formula  symmetry  system  functional  remark  absolute Seebeck coefficient S(T = 600 K) at doping level N = 1e+18 cm⁻³ [μV/K]  absolute Seebeck coefficient S(T = 600 K) at doping level N = 1e+19 cm⁻³ [μV/K]
hexagonal sodium bismuthide  P6$_{3}$/mmc, hexagonal  n-type conduction  r2SCAN with spin–orbit coupling  The undoped crystal's own electrons and holes change the coefficient by 10 μV/K or more up to 10¹⁸ per cm³ at 300 K, up to 10¹⁹ at 600 K and up to 10¹⁹ at 900 K, and the second set's often at heavier doping and lower temperature too. Those values hang on the gap, and on giving electrons and holes the same relaxation time. r2SCAN can close a real gap. HSE06 gives these bands a gap of 0.02 eV  -60  -84